DFT results

* monoclinic SrAlSiN3 in P21, neutral vacancy on the Si sublattice, 48-atom cell, μi = μi(pure element): GAM (remark: doubtful: it includes the strain energy of another functional's geometry) energy of formation 9.5 eV
* Au2Ag2SnBi in I4mm, neutral Bi vacancy, 30-atom cell, from the pure elements: SG4 (remark: doubtful: it includes the strain energy of another functional's geometry) energy of formation 1.7 eV
* tetragonal La2Ir3NiP4 in P-4m2, neutral P on the Ni site, 40-atom cell, μi = μi(pure element): PET-OMat-S (machine-learned potential) energy of formation 0.6 eV
* Mn2O3 in Ia-3, neutral Mn vacancy (site 1 of 2), 40-atom cell, O-rich: hybrid DFT (HSE06) (remark: doubtful: it includes the strain energy of another functional's geometry) energy of formation -0.8 eV
* trigonal Ta3Nb2Mo2P7 in P3m1, neutral vacancy on the Mo sublattice (site 1 of 2), 42-atom cell, μi = μi(pure element): r2SCAN+SOC (remark: doubtful: it includes the strain energy of another functional's geometry) energy of formation 3.2 eV
* tetragonal Ta2WCo9 in P4/mmm, neutral vacancy on the W sublattice, 48-atom cell, μi = μi(pure element): SevenNet-0 (machine-learned potential) energy of formation 1.7 eV
* orthorhombic YGa2AlN4 in Pmm2, neutral vacancy on the Ga sublattice, 32-atom cell, μi = μi(pure element): r2SCAN+D3(BJ)-ATM energy of formation 6.6 eV
* hexagonal HfTa3C2 in P63/mmc, neutral vacancy on the Ta sublattice (6-fold site), 48-atom cell, μi = μi(pure element): r2SCAN+SOC (remark: doubtful: it includes the strain energy of another functional's geometry) energy of formation 4.8 eV
* orthorhombic YRhPt in Imma, neutral vacancy on the Rh sublattice, 36-atom cell, μi = μi(pure element): DFT-PBEsol (remark: doubtful: it relaxed to a cell whose proportions differ from the given one's by over 8%) energy of formation 2.1 eV
* trigonal TiSn3S8 in P3m1, neutral S on the Sn site (site 3 of 3), 48-atom cell, μi = μi(pure element): DFT (LDA) (remark: doubtful: it includes the strain energy of another functional's geometry) energy of formation 2.5 eV
* orthorhombic Ti3TaPt2Al6 in Imm2, neutral Ti on the Al site (site 4 of 6), 24-atom cell, μi = μi(pure element): MACE-MPA-0 (machine-learned potential) energy of formation 0.8 eV
* tetragonal ordered Sn0.5Ge0.5Se2 in P-42c, neutral vacancy on the Se sublattice, 24-atom cell, μi = μi(pure element): DFT (LDA) (remark: doubtful: it includes the strain energy of another functional's geometry) energy of formation 1.4 eV